Relaxed structures from a DFT study of Ge at the coincidence interface of Ir(111) with O-terminated α-quartz SiO2(0001)

They can include metastable forms and reference structures, such as a clean host or a free molecule. Learned potentials proposed many of the starting structures, and made any amorphous part.

A slab (GeIr77O48Si20), relaxed in r2SCAN with the first 25 atoms held:
146
Lattice="9.5154 2.3545 0 -6.7967 7.0634 0 0 0 35.48" pbc="T T F"
Si 3.661 5.939 15.06
Si 1.976 1.242 15.155
Si 6.921 3.018 15.202
Si -1.114 5.531 15.216
O 3.867 4.544 15.885
O -5.101 6.904 15.916
O 6.925 4.425 15.984
O 2.847 6.952 16.038
O -1.066 4.178 16.082
O 1.692 2.418 16.311
O -1.355 6.789 16.251
O 6.952 1.861 16.377
Ir 4.201 4.455 17.87
Ir -5.232 6.776 17.913
Ir 0.219 2.044 17.989
Ir 2.89 2.078 17.992
Ir 5.61 2.068 18.002
Ir 8.272 2.054 17.991
Ir -3.903 4.432 18.013
Ir -1.19 4.361 18.028
Ir 1.52 4.444 18.036
Ir 6.935 4.45 17.953
Ir -2.529 6.747 17.958
Ir 0.112 6.715 18.015
Ir 2.864 6.812 17.964
O -1.036 1.623 6.501
O 3.729 2.907 6.503
O -4.24 4.868 6.531
O 0.68 6.351 6.51
O -1.395 2.824 7.511
O -4.861 6.014 7.467
O 0.124 7.465 7.528
O 3.148 3.929 7.604
Si -0.583 1.522 8.052
Si 4.145 2.724 8.057
Si -3.885 4.882 8.111
Si 0.96 6.189 8.095
O 0.947 1.606 8.49
O 5.612 3.058 8.578
O -2.45 5.326 8.646
O 2.393 6.425 8.745
O 3.531 1.544 8.968
O 0.17 5.121 9.005
O 8.189 2.908 9.097
O 4.986 6.157 9.128
Si 2.062 1.339 9.619
Si 6.708 2.781 9.727
Si -1.279 5.021 9.71
Si 3.524 6.043 9.824
O -4.829 6.914 10.248
O -1.458 3.533 10.308
O -0.255 8.361 10.319
O 3.296 4.564 10.438
O 1.863 2.391 10.83
O 6.531 3.852 10.932
O -1.368 6.075 10.933
O 3.447 7.106 11.035
Si -2.211 2.788 11.53
Si -5.53 6.185 11.523
Si -0.685 7.405 11.543
Si 2.508 3.677 11.556
O -6.775 7.064 12.049
O 1.281 4.5 12.219
O -3.248 3.761 12.279
O 0.668 7.039 12.354
O -1.778 8.105 12.488
O -1.098 2.329 12.596
O 3.567 3.22 12.681
O -4.463 6.012 12.729
Si -0.341 1.057 13.213
Si 1.255 5.793 13.2
Si -3.583 4.847 13.437
Si 4.417 2.132 13.512
O 2.785 5.936 13.696
O 1.01 1.569 13.915
O -2.245 5.497 14.062
O 8.233 2.719 14.318
O 5.638 2.867 14.254
O 0.323 5.649 14.501
O 3.489 1.396 14.612
O 5.12 6.503 14.638
Ir -1.185 1.298 20.097
Ir 4.24 1.306 20.115
Ir 5.59 3.659 20.106
Ir -3.907 6.012 20.12
Ir 1.525 6.014 20.11
Ir 4.232 6.014 20.137
Ir 2.895 8.372 20.094
Ir 1.536 1.281 20.175
Ir -2.57 3.627 20.156
Ir 0.169 3.636 20.182
Ir 2.904 3.656 20.163
Ir -1.206 5.981 20.188
Ir 0.161 8.354 20.215
Ir -1.197 2.847 22.349
Ir 0.167 0.499 22.352
Ir 1.532 2.849 22.389
Ir 4.243 2.849 22.352
Ir 6.964 2.848 22.381
Ir -2.55 5.21 22.381
Ir 0.167 5.202 22.363
Ir 2.891 5.21 22.362
Ir 5.595 5.197 22.381
Ir -3.914 7.554 22.357
Ir -1.188 7.564 22.392
Ir 1.529 7.556 22.355
Ir 4.244 7.559 22.389
Ir 0.169 2.068 24.599
Ir 2.887 2.067 24.605
Ir 5.603 2.069 24.607
Ir 8.325 2.073 24.599
Ir -3.912 4.42 24.61
Ir -1.202 4.423 24.587
Ir 1.529 4.42 24.6
Ir 4.255 4.424 24.587
Ir 6.97 4.42 24.596
Ir -5.269 6.764 24.582
Ir -2.555 6.78 24.601
Ir 0.171 6.775 24.599
Ir 2.885 6.771 24.596
Ir -1.178 1.292 26.809
Ir 1.527 1.296 26.818
Ir 4.234 1.287 26.807
Ir -2.55 3.641 26.8
Ir 0.18 3.634 26.808
Ir 2.878 3.629 26.821
Ir 5.602 3.642 26.795
Ir -3.913 5.992 26.808
Ir -1.188 5.988 26.793
Ir 1.531 5.979 26.801
Ir 4.244 5.99 26.815
Ir 0.171 8.346 26.821
Ir 2.893 8.35 26.787
Ir 0.139 0.477 28.975
Ir -1.227 2.847 28.98
Ir 4.287 2.834 28.977
Ir 6.956 2.869 28.984
Ir -2.532 5.221 28.972
Ir 0.167 5.241 28.975
Ir 2.902 5.243 28.986
Ir 5.611 5.19 28.973
Ir -3.883 7.532 28.987
Ir -1.194 7.541 28.983
Ir 1.55 7.564 28.982
Ir 4.23 7.571 28.976
Ge 1.533 2.852 29.126
